Calculated properties

PBEsol on HSE06 geometries run on corundum (Al2O3), Ru(Al), charge +1, spin 1, about C1 symmetry, nucleus: Al with 6 O at 1.83 to 2.00 Å, 2.85 Å from the atom with the most spin finished: quadrupole coupling eQVzz/h of ²⁷Al = -2.28 MHz, net spin on the atom (in its Voronoi cell) = 0.003 electrons
DD-PBE0 on HSE06 geometries run on 2H-AlN, C(N)-O(N), charge +1, spin 1/2, about C1 symmetry, nucleus: Al with 2 N at 1.86 to 1.87 Å, 1 C at 1.91 Å and 1 O at 1.96 Å, 1.91 Å from the atom with the most spin finished: quadrupole coupling eQVzz/h of ²⁷Al = 16.0 MHz, net spin on the atom (in its Voronoi cell) = 0.003 electrons